gaseous PMe2(NCO), name: (isocyanato)dimethylphosphine | binary-encounter-Bethe (BEB) theory on Hartree-Fock orbitals with an ωB97M-V threshold (remark: this method missed its lab check) | peak total electron-impact ionisation cross-section: 12.8 Å²
gaseous Ta(NtBu)(OH)2, name: (tert-butylimido)dihydroxotantalum | binary-encounter-Bethe (BEB) theory on G0W0 levels//ωB97X-D3(BJ) (remark: not checked against measurements) | peak total electron-impact ionisation cross-section: 23.7 Å² | peak position of the electron-impact ionization cross section: 74 eV
gaseous WF5(NEt2), name: (diethylamido)pentafluorotungsten | binary-encounter-Bethe (BEB) theory on G0W0 levels//ωB97X-D3(BJ) (remark: not checked against measurements) | peak total electron-impact ionisation cross-section: 22.7 Å² | peak position of the electron-impact ionization cross section: 94 eV
gaseous Mg(NMe2)2, name: bis(dimethylamido)magnesium | binary-encounter-Bethe (BEB) theory on G0W0 levels//ωB97X-D3(BJ) (remark: this method missed its lab check) | peak total electron-impact ionisation cross-section: 20.9 Å²
gaseous FeCl(CO)4, name: tetracarbonylchloroiron | binary-encounter-Bethe (BEB) theory on G0W0 levels//ωB97X-D3(BJ) (remark: not checked against measurements) | peak total electron-impact ionisation cross-section: 18.7 Å² | peak position of the electron-impact ionization cross section: 94 eV
gaseous AlH(OSiH3), name: hydrido(siloxo)aluminium | binary-encounter-Bethe (BEB) theory on Hartree-Fock orbitals with an ωB97M-V threshold (remark: this method missed its lab check) | peak total electron-impact ionisation cross-section: 8.87 Å²
gaseous CHCl3, name: trichloromethane | binary-encounter-Bethe (BEB) theory on G0W0 levels//ωB97X-D3(BJ) (remark: this method missed its lab check) | peak total electron-impact ionisation cross-section: 12.3 Å²
gaseous Ni(CO), name: carbonylnickel | binary-encounter-Bethe (BEB) theory on G0W0 levels//ωB97X-D3(BJ) (remark: not checked against measurements) | peak total electron-impact ionisation cross-section: 8.50 Å² | peak position of the electron-impact ionization cross section: 104 eV
gaseous InMe2(NC4H8), name: dimethyl(pyrrolidino)indium | binary-encounter-Bethe (BEB) theory on Hartree-Fock orbitals with an ωB97M-V threshold (remark: this method missed its lab check) | peak total electron-impact ionisation cross-section: 22.6 Å²
gaseous Li(MeCp), name: (methylcyclopentadienyl)lithium | binary-encounter-Bethe (BEB) theory on G0W0 levels//ωB97X-D3(BJ) (remark: this method missed its lab check) | peak total electron-impact ionisation cross-section: 17.8 Å²
gaseous SiH2(OH2), name: aquadihydridosilicon | binary-encounter-Bethe (BEB) theory on G0W0 levels//ωB97X-D3(BJ) (remark: this method missed its lab check) | peak total electron-impact ionisation cross-section: 7.70 Å²
gaseous SeOCl2, name: dichlorooxoselenium | binary-encounter-Bethe (BEB) theory on Hartree-Fock orbitals with an ωB97M-V threshold (remark: this method missed its lab check) | peak total electron-impact ionisation cross-section: 10.3 Å²
gaseous SiMe2(OEt)2, name: diethoxydimethylsilane | binary-encounter-Bethe (BEB) theory on G0W0 levels//ωB97X-D3(BJ) (remark: this method missed its lab check) | peak total electron-impact ionisation cross-section: 24.6 Å²
gaseous PHMe2, name: dimethylphosphine | binary-encounter-Bethe (BEB) theory on Hartree-Fock orbitals with an ωB97M-V threshold (remark: this method missed its lab check) | peak total electron-impact ionisation cross-section: 9.95 Å²
gaseous GaMeBr, name: bromo(methyl)gallium | binary-encounter-Bethe (BEB) theory on G0W0 levels//ωB97X-D3(BJ) (remark: this method missed its lab check) | peak total electron-impact ionisation cross-section: 11.0 Å²
gaseous SeHPh, name: hydrido(phenyl)selenium | binary-encounter-Bethe (BEB) theory on Hartree-Fock orbitals with an ωB97M-V threshold (remark: this method missed its lab check) | peak total electron-impact ionisation cross-section: 16.8 Å²
gaseous GaF3(NCMe), name: (acetonitrile)trifluorogallium | binary-encounter-Bethe (BEB) theory on Hartree-Fock orbitals with an ωB97M-V threshold (remark: this method missed its lab check; its ionization threshold is unsure) | peak total electron-impact ionisation cross-section: 10.9 Å²
gaseous Si(OSiH3), name: (siloxo)silicon | binary-encounter-Bethe (BEB) theory on G0W0 levels//ωB97X-D3(BJ) (remark: this method missed its lab check) | peak total electron-impact ionisation cross-section: 9.56 Å²
gaseous RuI(CO)2, name: dicarbonyliodoruthenium | binary-encounter-Bethe (BEB) theory on G0W0 levels//ωB97X-D3(BJ) (remark: not checked against measurements) | peak total electron-impact ionisation cross-section: 17.0 Å² | peak position of the electron-impact ionization cross section: 72 eV
gaseous GeMe(NH2)2, name: diamido(methyl)germanium | binary-encounter-Bethe (BEB) theory on G0W0 levels//ωB97X-D3(BJ) (remark: this method missed its lab check) | peak total electron-impact ionisation cross-section: 12.9 Å²
gaseous Si(iPr)Cl2, name: dichloro(isopropyl)silicon | binary-encounter-Bethe (BEB) theory on G0W0 levels//ωB97X-D3(BJ) (remark: this method missed its lab check) | peak total electron-impact ionisation cross-section: 18.9 Å²
gaseous Se(iPr)Cl, name: chloro(isopropyl)selenium | binary-encounter-Bethe (BEB) theory on Hartree-Fock orbitals with an ωB97M-V threshold (remark: this method missed its lab check) | peak total electron-impact ionisation cross-section: 15.1 Å²
gaseous InMe(OEt), name: ethoxo(methyl)indium | binary-encounter-Bethe (BEB) theory on G0W0 levels//ωB97X-D3(BJ) (remark: this method missed its lab check) | peak total electron-impact ionisation cross-section: 16.0 Å²
gaseous SnEt3, name: triethyltin | binary-encounter-Bethe (BEB) theory on Hartree-Fock orbitals with an ωB97M-V threshold (remark: this method missed its lab check) | peak total electron-impact ionisation cross-section: 21.2 Å²
gaseous MoCl5(NiPr2), name: pentachloro(diisopropylamido)molybdenum | binary-encounter-Bethe (BEB) theory on Hartree-Fock orbitals with an ωB97M-V threshold (remark: not checked against measurements; its ionization threshold is unsure; spin-contaminated) | peak total electron-impact ionisation cross-section: 35.4 Å² | peak position of the electron-impact ionization cross section: 76 eV
gaseous GeMe3(NC4H8), name: trimethyl(pyrrolidino)germane | binary-encounter-Bethe (BEB) theory on G0W0 levels//ωB97X-D3(BJ) (remark: this method missed its lab check) | peak total electron-impact ionisation cross-section: 27.2 Å²
gaseous Ir(acac)3, name: tris(acetylacetonato)iridium | binary-encounter-Bethe (BEB) theory on G0W0 levels//ωB97X-D3(BJ) (remark: not checked against measurements) | peak total electron-impact ionisation cross-section: 57.7 Å² | peak position of the electron-impact ionization cross section: 77 eV
gaseous Bi(vinyl)3, name: trivinylbismuth | binary-encounter-Bethe (BEB) theory on G0W0 levels//ωB97X-D3(BJ) (remark: this method missed its lab check) | peak total electron-impact ionisation cross-section: 21.5 Å²
gaseous Ge(SH), name: (sulfanyl)germanium | binary-encounter-Bethe (BEB) theory on Hartree-Fock orbitals with an ωB97M-V threshold (remark: this method missed its lab check) | peak total electron-impact ionisation cross-section: 8.38 Å²
gaseous CHF2OCH3, name: difluoromethyl methyl ether | binary-encounter-Bethe (BEB) theory on G0W0 levels//ωB97X-D3(BJ) (remark: this method missed its lab check) | peak total electron-impact ionisation cross-section: 8.68 Å²
gaseous RhOCl, name: chlorooxorhodium | binary-encounter-Bethe (BEB) theory on G0W0 levels//ωB97X-D3(BJ) (remark: not checked against measurements) | peak total electron-impact ionisation cross-section: 10.5 Å² | peak position of the electron-impact ionization cross section: 80 eV
gaseous Te(SH)2, name: bis(sulfanyl)tellurium | binary-encounter-Bethe (BEB) theory on G0W0 levels//ωB97X-D3(BJ) (remark: this method missed its lab check) | peak total electron-impact ionisation cross-section: 14.4 Å²